Computed values

When polar orthorhombic (Pca21) Hf0.5Zr0.5O2 with Ti on 12.5% of the cation sites ((001) film at 0% biaxial strain, one quasi-random Hf14Zr14Ti4O64 cell, uniform polarization reversal with oxygen crossing the cation planes, through Pbcm) is calculated with DFT (LDA) (remark: the same calculation in r2SCAN+rVV10 missed its lab check; real films switch at far lower fields), the theoretical intrinsic coercivity from the steepest slope of the polarization-reversal path, forward is 14.7 MV/cm and the intrinsic coercive field for backward switching, from the steepest slope of the energy path is 14.8 MV/cm.
We ran DFT (LDA) on S-substituted polar orthorhombic HfO2 (Pca2_1) with S on 1.56% of the anion sites (stress-free conditions, Hf32O63S computational cell, concerted polarization reversal of the whole cell via the tetragonal state) (remark: the same calculation in r2SCAN+rVV10 missed its lab check; the tetragonal structure is no minimum here, so the path may pass by others; real films switch at far lower fields) and found that its theoretical intrinsic coercivity from the steepest slope of the polarization-reversal path, forward is 17.5 MV/cm and its intrinsic coercive field for backward switching, from the steepest slope of the energy path is 17.5 MV/cm.
We ran DFT-r2SCAN on Pca2₁ Hf0.5Zr0.5O2 with Y on 9.38% and V on 9.38% of the cation sites (stress-free, single Hf13Zr13Y3V3O64 special quasirandom structure, collective polarization reversal through the nonpolar tetragonal intermediate) (remark: the same calculation in r2SCAN+rVV10 missed its lab check; the polar phase is strongly distorted; real films switch at far lower fields) and found that its theoretical intrinsic coercivity from the steepest slope of the polarization-reversal path, forward is 18.0 MV/cm and its intrinsic coercive field for backward switching, from the steepest slope of the energy path is 12.7 MV/cm.
We ran DFT (LDA) on vacancy-compensated Y-doped Pca2₁ HfO2, Y on 6.25% of cation sites and vacancies on 1.56% of O sites (biaxially strained (-2%) (001) film, single Hf30Y2O63 SQS, coherent polarization reversal through the tetragonal structure) (remark: the same calculation in r2SCAN+rVV10 missed its lab check; real films switch at far lower fields) and found that its theoretical intrinsic coercivity from the steepest slope of the polarization-reversal path, forward is 13.5 MV/cm and its intrinsic coercive field for backward switching, from the steepest slope of the energy path is 10.2 MV/cm.
We ran DFT-PBEsol on the polar Pca2₁ phase of ZrO2 with 12.5 cat.% Ce ((001) layer under equibiaxial strain of 0%, one Zr28Ce4O64 special quasi-random cell, domain-wall-free switching with interchange of spacer and polar sublayers) (remark: the same calculation in r2SCAN+rVV10 missed its lab check; real films switch at far lower fields) and found that its theoretical intrinsic coercivity from the steepest slope of the polarization-reversal path, forward is 6.3 MV/cm and its intrinsic coercive field for backward switching, from the steepest slope of the energy path is 5.6 MV/cm.
We ran DFT (LDA) on Hf0.5Zr0.5O2, polar orthorhombic phase (Pca21) ((101) layer under equibiaxial strain of 0%, one Hf16Zr16O64 special quasi-random cell, domain-wall-free switching with interchange of spacer and polar sublayers) (remark: the same calculation in r2SCAN+rVV10 missed its lab check; another path to the same state is lower; real films switch at far lower fields) and found that its theoretical intrinsic coercivity from the steepest slope of the polarization-reversal path, forward is 17.9 MV/cm and its intrinsic coercive field for backward switching, from the steepest slope of the energy path is 17.3 MV/cm.
We ran DFT-r2SCAN on wurtzite GaN with Lu on 33.3% of the cation sites ((0001) film at +3% biaxial strain, one quasi-random Ga32Lu16N48 cell, uniform polarization reversal through the layered hexagonal structure) (remark: the same calculation in r2SCAN+rVV10 missed its lab check; real films switch at far lower fields) and found that its theoretical intrinsic coercivity from the steepest slope of the polarization-reversal path, forward is 20.0 MV/cm and its intrinsic coercive field for backward switching, from the steepest slope of the energy path is 20.0 MV/cm.
When the polar Pca2₁ phase of Hf0.25Zr0.75O2 with 3.12 cat.% Ge (no applied stress, Zr24Hf7GeO64 quasirandom supercell (one configuration), homogeneous reversal via polar-spacer layer interchange) is calculated with DFT-r2SCAN (remark: the same calculation in r2SCAN+rVV10 missed its lab check; another path to the same state is lower; real films switch at far lower fields), the theoretical intrinsic coercivity from the steepest slope of the polarization-reversal path, forward is 11.0 MV/cm and the intrinsic coercive field for backward switching, from the steepest slope of the energy path is 11.2 MV/cm.